DFT results

| formula | space group | system | functional | remark | result | experiment |
|---|---|---|---|---|---|---|
| Dy2O3 | Ia-3 | Ca on Dy's site | r²SCAN, against HSE06's band edges | 4f levels left out | deepest defect transition level, from the nearer of the VBM and CBM 0.98 eV; acceptor level above the VBM 0.98 eV | - |
| Ga2In2Ti7B8 | Pmn21, #31 | - | GGA-PBEsol | - | net spin moment 0.00 μ_B/atom | - |
| Rh3La3Si2 | Pnma, #62 | - | r²SCAN | - | volume per atom 21.8 Å³/atom | - |
| palmierite-type Nb2Ba3O8 | - | - | r²SCAN+rVV10 | - | incompressibility 78 GPa | - |
| WV3Ta4Si16(111) slab | P222, #16 | - | r²SCAN | - | surface energy 1.94 J/m^2 | - |
| Ni4DyAs2 | P42/mnm, #136 | - | r²SCAN | - | incompressibility 162 GPa | - |
| Bi4La2O8Te | P4/mmm, #123 | - | r²SCAN+rVV10 | - | volume per atom 20.3 Å³/atom | - |
| TiAl2O5 | P-1, #2 | - | r²SCAN | - | shear modulus μ 122 GPa; Young's modulus E 312 GPa | TiAl2O5 (Cmcm): Young's modulus = 13 GPa |